B2AsSb in R3m, +0.8% equibiaxial strain in (0001) by PET-MAD-S 1.6 (machine-learned potential) → energy difference ΔE with respect to the unstrained lattice 1.735 meV/atom, mean in-plane stress σ∥ (positive = tensile) 2.240 GPa
Na3HCl2 in P-3m1 by r2SCAN+rVV10 → heat of formation -1.50 eV/atom
ScHf4Ti in Amm2, +2.4% equibiaxial strain in (100) by DFT (PBEsol) → lowest q = 0 optical phonon frequency ν_opt (minus sign if imaginary) 89.11 1/cm
Na3H2At in I4/mmm, +1% equibiaxial strain in (001) by MS-PBEl → average volume per atom 22.6 A^3/atom